Calculated properties

1. NiNbGe2 (P4/nmm), spin-unpolarized: r²SCAN (remark: doubtful: it includes the strain energy of another functional's geometry) energy relative to the ferromagnetic start 34.95 meV per Ni atom
2. L12 PtNi3, magnetic moments reversed on every other (111) plane: BLYP+SOC (remark: doubtful: it includes the strain energy of another functional's geometry) energy relative to the ferromagnetic start 33.39 meV per Ni atom
3. 2H-cesium nickel fluoride, spin-unpolarized: r2SCAN+rVV10 energy relative to the ferromagnetic start 2135 meV per Ni atom
4. Ni2ZrSnO6 (R3), spin-unpolarized: GGA-PBEsol energy relative to the ferromagnetic start 358.7 meV per Ni atom
5. Pt5Ni (P4/mmm), spin-unpolarized: DFT-LDA (remark: doubtful: it includes the strain energy of another functional's geometry) energy relative to the ferromagnetic start -3.35 meV per Ni atom
6. LiNi5 (R32), no spin: RPA@PBEsol (remark: doubtful: it includes the strain energy of another functional's geometry) energy relative to the ferromagnetic start 58.84 meV per Ni atom
7. Ni5Al3 (P3m1), spin-unpolarized: DFT-LDA (remark: doubtful: it includes the strain energy of another functional's geometry) energy relative to the ferromagnetic start 7.59 meV per Ni atom
8. Au3Ni4 (C2/m), spins alternating (010) planes: TM (remark: doubtful: it includes the strain energy of another functional's geometry) energy relative to the ferromagnetic start 23.37 meV per Ni atom
9. Pt4NiGa (Cmmm), no spin: BLYP (remark: doubtful: it includes the strain energy of another functional's geometry) energy relative to the ferromagnetic start 20.03 meV per Ni atom
10. Ni3PtAg5 (Imm2), spin-unpolarized: BEEF-vdW (remark: doubtful: it includes the strain energy of another functional's geometry) energy relative to the ferromagnetic start 11.54 meV per Ni atom
11. CsRbCdNiF6 (F-43m), magnetic moments reversed on every other (111) plane: AM05 (remark: doubtful: it includes the strain energy of another functional's geometry) energy relative to the ferromagnetic start -14.00 meV per Ni atom
12. MgPt2Ni (P4/mmm), magnetic moments reversed on every other (001) plane: HSE (remark: doubtful: it includes the strain energy of another functional's geometry) energy relative to the ferromagnetic start -21.72 meV per Ni atom